Computed values

When an O self-interstitial in strontianite (SrCO3) (at the chemical potential limit most favorable to the defect) is calculated with r2SCAN with HSE06 band edges, the E_form at the VBM (q = +1) is 2.15 eV, the E_form at the VBM (q = 0) is 2.96 eV, the E_form at the VBM (q = -1) is 5.73 eV and the E_form at the VBM (q = -2) is 9.46 eV. When the Cl-C pair (Cl(O)–C(Al)) in α-Al2O3 is calculated with DFT-HSE06 (remark: C_Al–Cl_O(-2) can rearrange into a lower defect; C_Al–Cl_O(-2) has rearranged away from the named sites; C_Al–Cl_O(-3) has rearranged away from the named sites; C_Al–Cl_O can rearrange into a lower defect), the transition level ε(-3/-2) measured from the VBM is 6.38 eV and the transition level ε(-3/-2) measured down from the CBM is 1.72 eV. We ran r2SCAN+rVV10 with HSE06 band edges on Te on Ge's site in GeSb2Te4 [R3m] (remark: further charges may be stable) and found that its ZPL (h⁺ capture at q = +1) is 0.21 eV, its lattice relaxation energy for hole capture by the +1 charge state is 0.14 eV, its mean phonon energy ħω for hole capture at q = +1 is 9 meV, its lower bound to the Huang-Rhys S factor for hole capture at a centre in charge state +1 is 15.1 and its classical barrier height E_b for nonradiative h⁺ capture at q = +1 is 0.01 eV. We ran DD-RSH-CAM on antisite Se on the Cd sublattice in ordered CdSe0.5S0.5 [P3m1, no. 156] (Wyck. 1b, frac. coords. 1/3 2/3 0.48) (remark: further charges may be stable) and found that its transition level ε(+1/+2) measured from the VBM is 0.54 eV, its transition level ε(+1/+2) measured down from the CBM is 1.72 eV, its transition level ε(0/+1) measured from the VBM is 0.92 eV, its transition level ε(0/+1) measured down from the CBM is 1.34 eV, its transition level ε(-2/0) measured from the VBM is 1.96 eV and its transition level ε(-2/0) measured down from the CBM is 0.30 eV. When NaGdSe2(10-11) surface [R-3m, no. 166] (outermost layer half a plane of Na, subsurface Se) is calculated with r2SCAN+rVV10, the on-site magnetic moment μ of the outermost Gd atoms is 6.98 μB. When ordered Ge0.75Si0.25O2(20-21) surface [P3221, no. 154] (outermost layer O, subsurface 3 O) is calculated with DFT-r2SCAN, the calculated band gap energy at the crystal face is 2.70 eV. When Sr2Ag2SbP(10-10) surface [P-6m2, no. 187] (outermost layer Ag (out of AgSb), subsurface P (out of AgP) and 2 Sr and, on the other side, outermost layer Ag (out of AgP), subsurface Sb (out of AgSb) and 2 Sr) is calculated with r2SCAN+rVV10, the γ_avg is 0.90 J/m2 and the half the trace of the mean surface stress tensor (tensile positive) is 0.3 N/m. We ran r2SCAN with HSE06 band edges on a Cd vacancy in AgCuCdSiS4 [I-4, no. 82] (at the chemical potential limit most favorable to the defect) (remark: further charges may be stable) and found that its E_form at the VBM (q = +2) is 2.53 eV, its E_form at the VBM (q = +1) is 2.48 eV, its E_form at the VBM (q = 0) is 2.40 eV, its E_form at the VBM (q = -1) is 2.50 eV and its E_form at the VBM (q = -2) is 3.01 eV. When the (0001) surface of CaSiTeO6 [P312] (ending in half a plane of Ca over 3 O, from the bulk band edges) is calculated with DFT-HSE06, the E_vac − E_CBM is 0.42 eV. When the Mg-Mg pair (Mg(Hf)–Mg(Hf)) in HfO2 [Pca21, no. 29] is calculated with DFT-r2SCAN (remark: the host may rearrange around Mg_Hf(0)), the association energy ((Mg(Hf)-Mg(Hf))^-2 from Mg(Hf)^-2 + Mg(Hf)^0, positive means attraction) is 1.05 eV. When AgAs3O8(001) surface [C2/m, no. 12] (outermost layer half a plane of Ag, subsurface O) is calculated with DFT-r2SCAN, the scalar surface stress ½ Tr f (positive if tensile) is 0.2 N/m. We ran DFT-HSE06 on Br on Se's site in wurtzite MgSe [P63mc] and found that its transition level ε(0/+1) measured from the VBM is 3.62 eV and its transition level ε(0/+1) measured down from the CBM is 0.07 eV. We ran r2SCAN+rVV10 on Y3As2Te(10-10) surface [P-3m1, no. 164] (outermost layer Y (out of YAs), subsurface As (out of YAs) and YTe) and found that its γ_surf is 1.42 J/m2. When a dilute Sb solute in MoGe2 [Pnma] is calculated with DFT-r2SCAN (remark: it replaces Ge; with a chemical potential of -0.14 eV for the replaced atom), the enthalpy of dissolution of the solute from its elemental form is 0.37 eV. We ran r2SCAN+rVV10 with HSE06 band edges on a C vacancy in C12H10Cl2CsN2O4 [P-1, no. 2] (atomic position 2i: 0.27, 0.86, 0.2) and found that its unpaired electron count at charge 0 is 2. We ran r2SCAN with HSE06 band edges on an Au self-interstitial in Y3Au3Sb4 [I-43d, no. 220] (at the chemical potential limit most favorable to the defect) and found that its E_form at the VBM (q = +1) is -0.02 eV and its E_form at the VBM (q = 0) is 0.94 eV. We ran r2SCAN+U on CsVF4(10-1) surface [P2/c, no. 13] (outermost layer half a plane of Cs2F2, subsurface 3 F) and found that its γ_avg is 0.48 J/m2, its filled surface-state position with respect to the VB maximum is 0.68 eV, its lowest empty surface level below the bottom of the conduction band is 0.26 eV and its half the trace of the mean surface stress tensor (tensile positive) is 0.2 N/m. When antisite Sn on the Ca sublattice in CaSnO3 [R-3, no. 148] is calculated with r2SCAN with HSE06 band edges (remark: further charges may be stable), the transition level ε(0/+2) measured from the VBM is 3.39 eV and the transition level ε(0/+2) measured down from the CBM is 1.40 eV. We ran r2SCAN+rVV10 on the Cu–Hg antisite pair in stannite-type Cu2HgSnTe4 (charge: 0) and found that its defect formation energy E_form of a closely spaced antisite pair is 0.17 eV. When a random alloy of Cd0.9Zn0.1SnAs2 [I-42d] is calculated with r2SCAN+rVV10, the atomic volume is 27.7 Å3/atom. When Na2MgSn(10-10) surface [P63/mmc, no. 194] (outermost layer half a plane of Mg, subsurface Na2Sn, from the bulk band edges) is calculated with DFT-HSE06, the valence band maximum below the vacuum level is 2.84 eV. When a random alloy of HgSe0.738Te0.262 [P3221] is calculated with DFT-HSE06, the calculated band gap is 1.24 eV. We ran DFT-r2SCAN on an isolated Sb solute atom in Zr3CuO [Cmcm, no. 63] (remark: it replaces Cu; with a chemical potential of -0.34 eV for the replaced atom) and found that its enthalpy of dissolution of the solute from its elemental form is -1.36 eV. When the (110) surface of ThTe2I2 [C2/m] (ending in I over Te) is calculated with r2SCAN+rVV10, the γ_surf is 0.30 J/m2.